Simulation summary

CuPt-ordered GaAlAs2 in R3m by AM05 → Voigt–Reuss–Hill shear modulus 41.93 GPa, VRH-averaged elastic modulus E 104.8 GPa, Poisson's ratio (Voigt–Reuss–Hill average) 0.249, Vickers hardness predicted by an empirical model 6.332 GPa, aggregate compressional wave velocity VP 5.333 km/s
Mo2S3Se, sheet, -1.2% biaxial strain in its plane by r2SCAN (remark: doubtful) → electron affinity χ 4.3 eV
CdZnSi2O6 in R3, (0001)-plane biaxial strain: +4.5% by PBE+D3(BJ) (remark: doubtful) → hole conductivity effective mass (directional harmonic mean) 2.052 m_0
AlSb (aluminum antimonide), (110)-plane biaxial strain: +3% by PBE → hole conductivity effective mass (directional harmonic mean) 0.129 m_0, ΔE vs. the undeformed cell 17.23 meV per atom, average in-plane stress (σxx + σyy)/2 (tensile > 0) 2.920 GPa; vs experiment: unstrained AlSb (zincblende, F-43m): hole mass 0.4 m_e (300 K)